Simulation summary

Calculations on As2 Ga1 In5 P4 (P1, triclinic) with DFT-r2SCAN (remark: doubtful: it includes the strain energy of another functional's geometry) yield a mixing energy relative to Ga<sub>3</sub>AsP<sub>2</sub> and In<sub>3</sub>AsP<sub>2</sub> in the Cmc21 structure of 6.573 meV/atom.